Calculated properties

Within r2SCAN, RhNaGeO4 (space group Pmmn) is found to have a density of 5.15 g/cm³, an energy above competing phases of -6 meV/atom and a cohesive energy of 4.69 eV/atom.
Within r²SCAN+rVV10, MoTaS (space group P4/nmm) is found to have a density of 10.05 g/cm³, a cohesive energy of 6.22 eV/atom and a states at Fermi level of 0.621 per eV per atom.
Within r²SCAN+rVV10, Ru3Rb4Cl12 (space group R-3m) is found to have a density of 3.72 g/cm³, an energy above competing phases of 12 meV/atom and a cohesive energy of 3.55 eV/atom.
Within r2SCAN, Ga2Pr3Ca (space group P-3m1) is found to have a density of 5.89 g/cm³, an energy above competing phases of 44 meV/atom and a states at Fermi level of 0.88 per eV per atom.